First-principles data

TiSi2-type TiGe2, (100) surface, 3.7-Å-thick slab by BLYP => average DOS within approximately ±0.2 eV of the Fermi level 0.655 states/eV per atom
ordered NiGe0.5Si0.5 in P2_1/m, (010) surface, 5.1-Å-thick slab by GGA-PBE => average DOS within approximately ±0.2 eV of the Fermi level 0.538 states/eV per atom